Computed values

Crystal  Case  Functional  Remark  Segregation energy from a substitutional site in bulk Cu (negative if bound) (most stable site) [eV]
Ta at the Σ5 (210)[001] symmetric tilt grain boundary in fcc Cu  one solute atom per 0.86 nm²  DFT (PBEsol)  the same calculation in r2SCAN missed its lab check  -0.57